Calculated properties

RbTi3Bi5 [P6/mmm] by r²SCAN+rVV10 → bulk elastic modulus 34 GPa
CoNi4Zn2Si8 [R-3m] by PBEsol → bulk elastic modulus 164 GPa
SrCaSe2 [R-3m] by r²SCAN+rVV10 → bulk elastic modulus 50 GPa
Mg2AlNbO6 [R3] by r2SCAN → bulk elastic modulus 176 GPa
CaY2S3 [P-3m1] by r2SCAN → bulk elastic modulus 83 GPa
NaIrSe2 [P-3m1] by r²SCAN+rVV10 → bulk elastic modulus 69 GPa
Ga2OF4 [Cc] by PBEsol → bulk elastic modulus 95 GPa
CsAgSiTe3 [P213] by r²SCAN+rVV10 → bulk elastic modulus 14 GPa
K11In(PO4)4 [P1] by r²SCAN+rVV10 → bulk elastic modulus 42 GPa
Zr2Ni [Fd-3m] by r2SCAN → bulk elastic modulus 105 GPa [experimental value: Zr2Ni (CuAl2 type (C16), I4/mcm): bulk modulus 119 GPa (extrapolated to 0 K)]
Cs3KRe2N6 [Cm] by r2SCAN → bulk elastic modulus 29 GPa
VMoTe2Cl2 [P3m1] by r²SCAN+rVV10 → bulk elastic modulus 31 GPa
Tl2Ti2O7 [P21/c] by r2SCAN → bulk elastic modulus 151 GPa
KMoO3 [Pm-3m] by r²SCAN+rVV10 → bulk elastic modulus 214 GPa
MnTaTe [F-43m] by r²SCAN+rVV10 → bulk elastic modulus 190 GPa
La3Ga3Cr2O12 [Ia-3d] by r²SCAN+U → bulk elastic modulus 162 GPa
Na4Ag3Al10Si4 [I4/mmm] by r2SCAN → bulk elastic modulus 56 GPa
SrCoSiH [P4/nmm] by r2SCAN → bulk elastic modulus 68 GPa
ζ-Fe2N-type ditungsten carbide by r2SCAN → bulk elastic modulus 353 GPa
Li2LuCu2Te4 [C2/m] by r²SCAN+D4 → bulk elastic modulus 31 GPa
pentaniobium trisilicide [I4/mcm] by r2SCAN → bulk elastic modulus 205 GPa
Ca2AgBiTe4 [Cmmm] by r²SCAN+rVV10 → bulk elastic modulus 46 GPa
Zn3SnSb4 [I-42m] by r2SCAN → bulk elastic modulus 48 GPa
AuO [P21/c] by r2SCAN → bulk elastic modulus 90 GPa
OsPtAl2 [P4/mmm] by r2SCAN → bulk elastic modulus 237 GPa
HfOSe [P213] by r²SCAN+rVV10 → bulk elastic modulus 145 GPa
MgFeGe [P4/nmm] by r2SCAN → bulk elastic modulus 87 GPa
Ge4SiS6 [Cc] by r²SCAN+rVV10 → bulk elastic modulus 19 GPa
BaHfN2 [P4/nmm] by r2SCAN → bulk elastic modulus 112 GPa
SrCaTa3NbSi8O28 [P1] by r2SCAN → bulk elastic modulus 83 GPa
Ra6IrAu [R3] by r2SCAN → bulk elastic modulus 10 GPa
Ba11InSb2As7 [Iba2] by r²SCAN+rVV10 → bulk elastic modulus 32 GPa